Calculated properties

[MACE-MPA-0 (machine-learned potential)] Ca2Sc2Sb2P(1 0 0) in No. 139, 7.2-Å-thick slab: surface energy σ = 0.69 J/m^2
[PBEsol+D3(BJ)] LaAuS2(10-10) in No. 166, 7.7-Å-thick slab: theoretical minimum direct band gap = 0.334 eV
[r²SCAN+SOC] In2GeSTe2(1 1 0) in No. 107, 8.9-Å-thick slab (remark: doubtful: the cell's symmetry or starting geometry may have kept it from a lower structure): mean density of states in a window of roughly ±0.2 eV centred on E_F = 0.356 states/eV per atom
[r2SCAN meta-GGA] Y4OsBr4 in No. 15, point defect Co_Os, 1 out of 4: length of lattice vector a = 12.58 Å, b-axis lattice constant = 12.43 Å, unit-cell edge length c = 6.660 Å, mean distance between the dopant and its 10 nearest neighbours = 2.995 Å, ΔV_atom/V_atom = -0.103 %